First-principles data

LiMgVF7 in C2, element: Li; r2SCAN+U; energy above rivals once emptied of Li 89 meV per atom
strontium nickel rhodium oxide (Sr2NiRhO6) in C2/m, monoclinic; r2SCAN+U; density 5.61 g/cm³; energy above competing phases 54 meV/atom
magnesium nickel platinum oxide (Mg4Ni2PtO8) in I4/mmm, tetragonal, element: Ni; PBEsol+U+V; mean U by linear response 7.52 eV; mean V to the ligands by linear response 0.76 eV; d share of the valence-band top by PBEsol+U+V 20 %
osmium iridium boride (OsIrB2) in P-6m2, hexagonal; r²SCAN; volume 10 Å³/atom
BaNaNbO6Ti in R3m, rhombohedral; r²SCAN; formation energy -3.1 eV/atom
zirconium copper arsenide (Zr5CuAs3) in P63/mcm, hexagonal; r²SCAN; volume 18 Å³/atom
AlLiO6Si2 in C222, orthorhombic; r2SCAN+D4; magnetic moment 0.0 μB/atom
BrF5Rb2Si in Pnma, orthorhombic; r2SCAN+rVV10; formation energy -3.1 eV/atom
B7La2Si in Pmc21, orthorhombic; r²SCAN; density 5.19 g/cm³; energy above competing phases 26 meV/atom; cohesive energy 6.22 eV/atom; states at Fermi level 0.14 per eV per atom
LaNbO4 in I41/amd; r2SCAN+rVV10; density 5.00 g/cm³; energy above competing phases 101 meV/atom; cohesive energy 7.10 eV/atom [measured: LaNbO4 (monoclinic, C2/c): density = 5.906 g/cm³ (powder, X-ray density, XRD unit cell)]
KFe4Se4 in Amm2, compare: mixture; LDA against the same mixture; energy in LDA above the mixture of its competing phases -13 meV per atom
B2BiNaO6 in R-3, rhombohedral; r²SCAN; density 5.08 g/cm³; energy above competing phases 28 meV/atom; cohesive energy 5.23 eV/atom